First-principles data

monoclinic Pt₃MgN₃F₃ [Pm] by PBE → volume 14.0 Å3/atom
YInN2 [I41/amd], (001) surface, 4.6 Å film by PBEsol → mean nearest-neighbor separation 2.251 Å, distance between the top and bottom atomic planes of the slab 2.420 Å, closest atom–atom distance 2.235 Å
orthorhombic ordered PtGe₀.₅Si₀.₅ [Pmma], (100) surface plane, 4.9 Å film by PET-OMat-S (machine-learned potential) → surface formation energy 0.50 J/m^2
thenardite-type Ag₂SO₄, (010) surface plane, 11.3 Å film by LDA → valence band maximum below the vacuum level 6.33 eV
ordered W₀.₅Mo₀.₅, (010) film, about 9 Å thick ({110} on the underlying cubic axes) by PBEsol → unit-cell parameter a 3.141 Å, length of lattice vector b 4.450 Å, mean nearest-neighbor separation 2.655 Å, thickness d from the bottommost to the topmost atom 6.522 Å
triclinic ordered In₀.₅Ga₀.₅AlO₃ [P1], neutral V_O defect (next to 2 Ga and 1 In), 30-atom cell by PBEsol (remark: doubtful: it relaxed to a cell whose proportions differ from the given one's by over 8%) → calculated maximum bandgap in the neighbourhood of the Fermi energy 2.072 eV, calculated energy gap between occupied and unoccupied states 2.072 eV
ZrNi2 [Fd-3m] by PBEsol → unit-cell parameter a 6.871 Å [expt.: a = 6.915 Å (C15)]
Sn₂CdAu, (10-10) film, about 12 Å thick (on the ordered crystal's own axes), with Sb for the outermost Sn by PW91 → calculated band gap 0.00 eV
β-AlGaO₃ by PBEsol (remark: doubtful: it includes the strain energy of another functional's geometry) → E_form -2.44 eV atom⁻¹
monoclinic ordered Ga₀.₅Al₀.₅ [C2/m], (100) surface plane, 18.9 Å film by PBEsol → surface formation energy 0.73 J/m^2
Hf3S2Se2Te2 [C2/m] by PBE+D3(BJ) → unit-cell parameter a 13.94 Å, length of lattice vector b 3.719 Å, cell length c 9.334 Å, ρ 7.340 g/cm^3, mean nearest-neighbor separation 2.623 Å, conventional unit cell angle β 108.8 deg
orthorhombic ordered TiSi₀.₅Ge₀.₅ [Pmmm], In_Ge defect, 1 in 8 by LDA → electronic DOS in a window of about ±0.4 eV centered on the Fermi energy 0.640 states/eV per atom